PBE predicts that RuP4 (ruthenium tetraphosphide) (C222_1) has a total magnetic moment per atom of 0.00 Bohr magnetons per atom.

PBE gives beta-tridymite-type beryllium difluoride (P6_3/mmc) a ΔH_f of -3.25 eV/atom. In experiments on BeF2 (phase not stated), the formation enthalpy is -1027 kJ/mol, or -3.548 eV/atom (298 K).

RPBE against the same mixture gives Hf9Se (P-6m2) (compare: mixture) a RPBE energy relative to the mixture of competing phases of 38 meV/atom.

r2SCAN gives YbZn2As2 (P-3m1) a bulk modulus B of 68 GPa.

PBEsol predicts that TiNi6Al (P4/mmm) has a D_calc of 8.01 g cm⁻³ and a total DOS at the Fermi energy of 0.74 per eV per atom.

r2SCAN gives Na2CuGaF7 (Imma) a ΔH_f of -2.67 eV/atom.

r2SCAN+rVV10 gives GeH4 (germanium tetrahydride) (I4_1/amd) a volume of 8.5 Å^3/atom.

r2SCAN+D4 predicts that Hg5Al2Cl8 (P-1) has a D_calc of 5.18 g cm⁻³ and a ΔE vs. competing phases of 5 meV/atom.

r2SCAN predicts that Mg2SiS4 (Fd-3m) has a volume of 18.8 Å^3/atom.

r2SCAN predicts that Ba2SrWO6 (P2_1/c) has a D_calc of 6.73 g cm⁻³, a ΔE vs. competing phases of -39 meV/atom and a cohesion energy of 6.08 eV/atom.

r2SCAN+U predicts that NiFeO(AsO4) (C2/c) has a ΔH_f of -1.48 eV/atom.

HSE06 gives Al7Se10 (R32) a volume of 26.2 Å^3/atom.